Crystal  Symmetry  Theory  WF [eV]
Au<sub>4</sub>Pd<sub>7</sub>Dy(-121)  #2  RPBE  4.62